Simulation summary

With SG4, we obtain for tetragonal Ag₂HgGeTe₄ (I4̄) (+1.5% biaxial strain in the (001) plane, other dimensions held) a softest optical mode frequency at q = 0 (negative if unstable) of 23.49 1/cm.

With r²SCAN, we obtain for tetragonal Cs₂Mg₂PAs (P4mm) a softest optical mode frequency at q = 0 (negative if unstable) of 58.43 1/cm, an average lattice thermal conductivity at 300 K of 2.276 W/(m·K), a phonon thermal conductivity perpendicular to the c-axis at 300 K of 2.985 W/(m·K), a lattice thermal conductivity in the c direction at 300 K of 0.856 W/(m·K) and a mean κ_lat of the monoisotopic crystal at T = 300 K of 2.300 W/(m·K).

With r²SCAN, we obtain for monoclinic NaCd₂GaSe₃S (Cm) a softest optical mode frequency at q = 0 (negative if unstable) of 50.28 1/cm, a mean high-frequency relative permittivity of 5.471 and an isotropically averaged refractive index n(λ → ∞) of 2.339.

With vdW-DF3-opt2, we obtain for Mg2SeTe (P3m1) a softest optical mode frequency at q = 0 (negative if unstable) of 45.93 1/cm.

With PET-OMAD-S (machine-learned potential), we obtain for PbSiGe6 (I-4) (+1% biaxial strain in the (001) plane) a softest optical mode frequency at q = 0 (negative if unstable) of 54.27 1/cm.

With MACE-MPA-0 (machine-learned potential), we obtain for trigonal CdZrSeO₆ (P312) a softest optical mode frequency at q = 0 (negative if unstable) of 16.68 1/cm.

With PBEsol, we obtain for tetragonal NaCuC₂ (P4/mmm) (-1% biaxial strain in the (110) plane) a softest optical mode frequency at q = 0 (negative if unstable) of 93.98 1/cm.

With PBEsol, we obtain for Pd6Ag2B (Fm-3m) a softest optical mode frequency at q = 0 (negative if unstable) of 68.80 1/cm, a λ_ep of 0.093 and an electron MFP at 300 K of 39.60 nm.